Sr2ZnO3 (Immm) was studied in GGA-PBEsol, where its cell length a equals 3.459 Å, its lattice parameter b equals 3.972 Å, its length of lattice vector c equals 12.87 Å, its ρ_calc equals 5.421 g/cm³, its nearest-neighbor distance averaged over all atoms equals 2.165 Å and its average bond length from Zn to its 4 closest atoms equals 2.008 Å. Fe substituting for Sc in ScNbO4 (C2/m) (1 in 6) was studied in HSE, where its cell length a equals 12.79 Å, its lattice parameter b equals 3.878 Å, its length of lattice vector c equals 6.809 Å, its mean distance between the dopant and its 6 nearest neighbours equals 2.051 Å and its relative change in mean atomic volume equals -1.108 %. The (10-10) surface of MgYPd4Sn2 (R-3m) (5.3 Å film) was studied in HSE, where its density of electronic states g(E) within roughly 0.2 eV on either side of the Fermi level equals 0.381 states/eV per atom. Within GGA-PBEsol, Al_Pt in cubic Pt1 Rh1 Si1 (F-43m) (1 in 8) is found to have a ΔE_sub of 0.6 eV. Within HSE, a thin (101)-oriented layer of Cu1 In4 Ni1 (about 7 Å thick ({111} on the underlying cubic axes), with Al for the outermost In) is found to have an electron work function of 3.9 eV. orthorhombic Al3 As1 P1 Sb1 (100) (C2221) (8.7 Å film) was studied in r²SCAN+D3(BJ), where its electron work function equals 4.8 eV. The (10-10) surface of Ru3CuAl2 (P-3m1) (10.9 Å film) was studied in r²SCAN, where its surface energy per unit area equals 2.4 J m-2. monoclinic ordered CdS0.2Te0.8 (010) (Cm) (6.8 Å film) was studied in HSE, where its nearest-neighbor distance averaged over all atoms equals 2.678 Å, its film thickness (nucleus to nucleus) equals 5.024 Å and its shortest interatomic contact equals 2.476 Å. Within BEEF-vdW, orthorhombic ordered In0.8Ga0.2P0.8Sb0.2 (100) (Imm2) (8.4 Å film) (remark: doubtful: it includes the strain energy of another functional's geometry) is found to have a surface energy per unit area of 0.5 J m-2. Within HSEsol, orthorhombic F3 In1 Mn1 (100) (Ama2) (8.1 Å film) (remark: not the ground state) is found to have a largest atomic spin magnetic moment of 4.329 Bohr magnetons. V_Ag^{0} in monoclinic Ag2 Si4 Y3 (C2/m) (27-atom cell) was studied in GGA-PBEsol, where its density of electronic states g(E) within roughly 0.4 eV on either side of the Fermi level equals 0.400 states/eV per atom. rock-salt scandium monoselenide (110) (15.3 Å film) was studied in DFT-LDA, where its electron work function equals 3.4 eV. Li2TaBiO6 (R3) was studied in DFT-LDA, where its calculated widest band gap in the vicinity of the Fermi level equals 1.705 eV and its calculated HOMO-LUMO gap equals 1.705 eV. monoclinic P1 Se2 Si1 Y4 (P2/m) was studied in GGA-PBEsol, where its density of electronic states g(E) within roughly 0.4 eV on either side of the Fermi level equals 0.251 states/eV per atom, its Hill shear modulus equals 52.84 GPa, its polycrystalline Young's modulus (Hill) equals 130.2 GPa, its ν_H equals 0.232, its aggregate compressional wave velocity V_P equals 5.435 km/s and its transverse elastic wave velocity in the polycrystal equals 3.210 km/s. Within PET-OMAD-S (machine-learned potential), monoclinic Hf1 Pt4 Si4 Ta3 (Pm) is found to have a heat of formation of -0.9 eV per atom. tetragonal Hf1 Nb5 Ta4 (110) (P4/mmm) (9.3 Å film) was studied in r²SCAN+SOC (remark: doubtful), where its density of electronic states g(E) within roughly 0.2 eV on either side of the Fermi level equals 1.380 states/eV per atom.